First-principles data

Compound; Symmetry; System; Theory; Remark; Result
(0001) surface of β-Si₃N₄ covered with NH₂ (6.0 nm⁻²) and NH (6.0 nm⁻²); -; "reaction N-SiMe(NMe2)2* + NH3 → N-SiMe(NH2)(NMe2)* + HNMe2 (co-reactant's ligand exchange; following N-H* + SiMe(NMe2)3 → N-SiMe(NMe2)2* + HNMe2; the grafted Si is bonded to one NH of the surface), simulation box cross-sectional area: 1.50 nm2"; transition-state theory on HSE06-D3(BJ)//r²SCAN+rVV10 with a CCSD(T) cluster correction; r2SCAN+rVV10 missed its lab check on barriers; "log10 of the rate of crossing the barrier in s⁻¹ (from the gas at 1 Torr, per free site, 100 °C) -17.3; log10 of the rate of crossing the barrier in s⁻¹ (from the gas at 1 Torr, per free site, 200 °C) -13.3; log10 of the rate of crossing the barrier in s⁻¹ (from the gas at 1 Torr, per free site, 300 °C) -10.7; log10 of the rate of crossing the barrier in s⁻¹ (from the gas at 1 Torr, per free site, 400 °C) -8.8; log10 of the rate constant of crossing the barrier in s⁻¹ (from the adsorbed state, 100 °C) -12.2; log10 of the rate constant of crossing the barrier in s⁻¹ (from the adsorbed state, 200 °C) -7.4"
ZnO (space group P6_3mc) doped with 5.9×10²⁰ cm⁻³ of H replacing 1.39% of the O atoms; -; neutral dopants arranged periodically, cell fixed to the undoped r2SCAN cell; r²SCAN; the same calculation in HSE06 missed its lab check; change from spin-orbit coupling in the optical effective mass (undoped host with as many electrons in rigid bands) 0.0 %
HfSiO4; I41/amd; P on Si's site next to Si on Hf's site, charge +1; r²SCAN; -; "Bader charge of O (one atom 3.1 Å from the defect's centre) -1.48 e; Bader charge of O (mean over 2 atoms 3.4 Å from the defect's centre) -1.56 e; Bader charge of Si (mean over 2 atoms 4.1 Å from the defect's centre) 3.18 e; Bader charge of Si (one atom 4.3 Å from the defect's centre) 3.18 e; Bader charge of Hf (one atom 4.8 Å from the defect's centre) 2.74 e"
reduced-density amorphous InGaZnO₄ (ρ = 5.53 g cm⁻³); -; "O vacancy with one H 2.6 Å away (charge 0; as H on metal; the missing O was bonded to 4 In; the metals nearest to the vacant site are In at 2.1 Å, In at 2.2 Å, In at 2.6 Å, In at 2.7 Å and Ga at 3.6 Å)"; r²SCAN; "not checked against measurements; a learned potential made the glass; this form is never the stable one in HSE06"; "standard deviation of the whole ESR pattern from In, Ga and H hyperfine splittings 287.7 mT; standard deviation of the whole ESR pattern from In, Ga and H hyperfine splittings (without the nucleus that adds most) 65.8 mT; participation ratio of the spin (as a share of a cell of about 170 atoms) 0.044"
an O vacancy with added 2 F near the interface of SiO2 on Si(001) (model 2); -; 1.4 Å into the amorphous SiO2 from interface 1; HISS; "one site in one model; not checked against measurements"; "binding energy (positive if bound) relative to 2 free F atoms (charge 0 before and after) 10.35 eV; binding energy (positive if bound) relative to 2 free F atoms (Fermi level at the VBM of Si) 10.35 eV; binding energy (positive if bound) relative to 2 free F atoms (Fermi level at mid-gap of Si) 10.35 eV; binding energy (positive if bound) relative to 2 free F atoms (Fermi level at the CBM of Si) 10.35 eV"
B- and P-doped silica glass with B:P:Si = 3:2:14 (simulated as Si₂₈B₆P₄O₇₅); -; reaction B-O + H2S → B-SH + H-O of one molecule with one B-O bond, at one 1.36 Å bond picked for a low product, with the attacked B bonded to 3 O, and the leaving O to 1 B and 1 Si at an angle of 149° to the bond, at the transition state; r²SCAN+rVV10; the glass is a bond-switching model; "Bader charge of the attacked B 2.31 e; Bader charge of the leaving O -1.52 e; Bader charge of the molecule's S -0.36 e; Bader charge of the transferred H 0.45 e"
CuInP₂S₆-type monolayer of CuSbP₂Se₆; -; relaxed from polar initial geometry, dipole pointing upward; HSE06 on r²SCAN+rVV10 geometries; "not checked against measurements; another form is lower than the polar one"; theoretical band gap 2.0 eV
aminated (001)-oriented monoclinic HfO₂ with surface densities of 3.8 nm⁻² for bridging NH₂ and 3.8 nm⁻² for bridging OH; -; "surface Hf atom (bonded to 5 O and N, and to O of the adsorbate; 1.1 Å below the adsorbate-free surface's top heavy atom) beside intact adsorbed hexafluoroacetylacetone (enol), at a coverage of 0.95/nm²"; r²SCAN on r²SCAN+rVV10 geometries; "the surface is metastable, as it has a lower form; at best metastable, as a reacted form is lower; a bond of the surface opens"; "Bader charge of Hf (ground state) 2.62 e; Bader charge of Hf (with the core hole, counting its charge) 2.75 e"
the gas-phase dissociative electron attachment e⁻ + CoCl2(NHMe2) → CoCl(NHMe2)⁻ (as loosely held pieces) + Cl; -; -; CCSD(T)//ωB97X-D3(BJ); not checked against measurements; thermochemical threshold energy at 0 K 3.94 eV
an N dangling bond (backed by two Si) near the interface of Si3N4 on the polar faces of Al0.25Ga0.75N; -; 4.6 Å into the amorphous Si3N4 from interface 2, the N face, (000-1), of Al0.25Ga0.75N against Si3N4; HISS; "one site in one model; shallow levels aren't counted; the defect moves or rebonds away from this site"; "stable charge with the Fermi level at the VBM of Al0.25Ga0.75N 1 e; stable charge with the Fermi level at the CBM of Al0.25Ga0.75N -1 e"
tetragonal ZrSiO₄ (zirconium silicate); I4₁/amd; oxygen divacancy (V_O–V_O), charge -3, spin 1/2, about C1 symmetry, nucleus: Si with 3 O at 1.70 to 1.73 Å, 2.75 Å from the atom with the most spin; DD-PBE0 on HSE06 geometries; the isotropic part lacks core polarization; "isotropic ²⁹Si hyperfine coupling a 62.2 MHz; axial ²⁹Si hyperfine coupling b (A∥ = a + 2b) -6.46 MHz"
amorphous phase of In-Ga-Zn-O with 5:1:6 cation stoichiometry; -; hydroxyl's O at an O vacancy holding two H (charge +2); LAK ΔSCF on r²SCAN geometries; "a learned potential made the glass; some sites include a lasting rearrangement of the glass"; scatter (1σ) of the core-level O 1s binding-energy shift (over 7 sites) 0.31 eV